First-principles data

[PBEsol+DMFT] tetragonal La₂NiAs₂ (space group I4/mmm, tetragonal): largest long-lived d-shell local moment in the paramagnetic state = 0.000 Bohr magnetons, maximum short-time (τ = 0) d-shell moment = 0.537 Bohr magnetons, quasiparticle mass enhancement = 1.003
[PBEsol+DMFT] cubic MgTiPd₂ (space group Fm3̄m, cubic), with the lattice vectors of MgHfPd₂: largest long-lived d-shell local moment in the paramagnetic state = 0.521 Bohr magnetons, maximum short-time (τ = 0) d-shell moment = 1.734 Bohr magnetons, quasiparticle mass enhancement = 1.357
[PBEsol+DMFT] cubic TiRuAl₂ (space group Fm3̄m, cubic): largest long-lived d-shell local moment in the paramagnetic state = 0.473 Bohr magnetons, maximum short-time (τ = 0) d-shell moment = 1.682 Bohr magnetons, quasiparticle mass enhancement = 1.335
[PBEsol+DMFT] SrFe2F6 (space group P-31m): largest long-lived d-shell local moment in the paramagnetic state = 3.920 Bohr magnetons, maximum short-time (τ = 0) d-shell moment = 3.930 Bohr magnetons
[PBEsol+DMFT] cubic HfFe₅ (space group F4̄3m, cubic): largest long-lived d-shell local moment in the paramagnetic state = 2.500 Bohr magnetons, maximum short-time (τ = 0) d-shell moment = 2.752 Bohr magnetons
[PBEsol+DMFT] rhombohedral Ni₂Ge₂STe₃ (space group R3m, rhombohedral): largest long-lived d-shell local moment in the paramagnetic state = 0.080 Bohr magnetons, maximum short-time (τ = 0) d-shell moment = 1.016 Bohr magnetons, quasiparticle mass enhancement = 1.121
[PBEsol+DMFT] trigonal NbMo₂Se₂Te₄ (space group P3m1, trigonal): largest long-lived d-shell local moment in the paramagnetic state = 0.287 Bohr magnetons, maximum short-time (τ = 0) d-shell moment = 1.782 Bohr magnetons, quasiparticle mass enhancement = 1.190
[PBEsol+DMFT] tetragonal TaNi₂Al₃ (space group P4/mmm, tetragonal): largest long-lived d-shell local moment in the paramagnetic state = 0.030 Bohr magnetons, maximum short-time (τ = 0) d-shell moment = 0.926 Bohr magnetons, quasiparticle mass enhancement = 1.093
[PBEsol+DMFT] trigonal WVS₃Te (space group P3m1, trigonal): largest long-lived d-shell local moment in the paramagnetic state = 0.567 Bohr magnetons, maximum short-time (τ = 0) d-shell moment = 1.843 Bohr magnetons, quasiparticle mass enhancement = 1.543
[PBEsol+DMFT] alpha-Sr₂VO₄: largest long-lived d-shell local moment in the paramagnetic state = 0.683 Bohr magnetons, maximum short-time (τ = 0) d-shell moment = 1.577 Bohr magnetons, quasiparticle mass enhancement = 2.149
[PBEsol+DMFT] trigonal Ta₂NbWC₂ (space group P3m1, trigonal): largest long-lived d-shell local moment in the paramagnetic state = 0.017 Bohr magnetons, maximum short-time (τ = 0) d-shell moment = 1.678 Bohr magnetons, quasiparticle mass enhancement = 1.024
[PBEsol+DMFT] cubic RuIr₇ (space group Fm3̄m, cubic): largest long-lived d-shell local moment in the paramagnetic state = 0.136 Bohr magnetons, maximum short-time (τ = 0) d-shell moment = 1.573 Bohr magnetons, quasiparticle mass enhancement = 1.035
[PBEsol+DMFT] orthorhombic MnFePt₂Ni₄ (space group C222, orthorhombic): largest long-lived d-shell local moment in the paramagnetic state = 3.640 Bohr magnetons, maximum short-time (τ = 0) d-shell moment = 3.789 Bohr magnetons
[PBEsol+DMFT] rhombohedral Ba₂Ni₂In (space group R3̄m, rhombohedral), under 4 GPa: largest long-lived d-shell local moment in the paramagnetic state = 0.048 Bohr magnetons, maximum short-time (τ = 0) d-shell moment = 0.906 Bohr magnetons, quasiparticle mass enhancement = 1.104
[PBEsol+DMFT] cubic BaSrFe₂O₆ (space group Fm3̄m, cubic): largest long-lived d-shell local moment in the paramagnetic state = 3.762 Bohr magnetons, maximum short-time (τ = 0) d-shell moment = 3.923 Bohr magnetons
[PBEsol+DMFT] B2 NiMn (space group Pm3̄m, cubic), +4.5% strain along the [111] axis, no transverse cell relaxation: largest long-lived d-shell local moment in the paramagnetic state = 3.714 Bohr magnetons, maximum short-time (τ = 0) d-shell moment = 3.832 Bohr magnetons